First-principles data

NdCuO3 in Pnma was studied in r2SCAN+U, where its ΔEf equals -2.2 eV atom⁻¹.
Within r2SCAN+rVV10, AgCuInGaS4 in I-4 is found to have a net magnetic moment μ of 0.0 Bohr magnetons per atom.
BaCeO3 in Imma was studied in r2SCAN meta-GGA, where its calculated band-gap energy equals 2.5 eV. In experiments on BaCeO3 (Pnma), the optical gap is 3.1 eV (powder, onset of absorption edge, air-annealed, optical transmission).
Within HSE06 hybrid DFT, lambda-Ta2O5 in Pbam is found to have a net magnetic moment μ of 0.0 Bohr magnetons per atom.
Co3Se4 in P-3m1 was studied in r2SCAN+rVV10, where its exfoliation energy equals 35.9 meV Å⁻² and its exfoliation energy per unit area without the van der Waals term equals 12.2 meV Å⁻².
Within r2SCAN meta-GGA, CaGd3Tb4N8 in R-3m (remark: 4f moments left out; the magnetic order is undecided) is found to have a largest atom-resolved magnetic moment of 6.91 μB, a volume magnetization μ0M of 0.96 T, a modulus of the electron spin polarization P(EF) of 99 % and an energy gain of the FM state over the most stable alternative spin configuration of 3 meV per magnetic atom.
Within r2SCAN meta-GGA, the (001) facet of Cu3Al in Pmmn is found to have a molecular CO2 adsorption energy (DFT, r2SCAN) of -0.12 eV.
The (010) surface of alpha-Bi2O3 in P21/c was studied in r2SCAN meta-GGA, where its IP equals 5.3 eV.
Within r2SCAN meta-GGA, PaTi30C31 in R-3 is found to have a volumetric mass density of 5.26 g cm⁻³, a formation energy ΔEcp relative to the most competing phases of 37 meV per atom, a cohesive energy per atom of 7.11 eV atom⁻¹ and a total density of states (TDOS) at EF of 0.15 per eV per atom.
Within r2SCAN+U, CaFe16Ge7O32 in Cm (remark: the magnetic order is undecided) is found to have a largest atom-resolved magnetic moment of 3.86 μB, a volume magnetization μ0M of 0.00 T, a modulus of the electron spin polarization P(EF) of 0.00 % and an energy gain of the FM state over the most stable alternative spin configuration of -12 meV per magnetic atom.
CoAlO3 in R-3 was studied in r2SCAN+U, where its net magnetic moment μ equals 0.0 Bohr magnetons per atom.
Sc2Te3 in C2/c (start: r²SCAN) was studied in GW (G0W0 from r2SCAN), where its calculated band-gap energy equals 1.1 eV.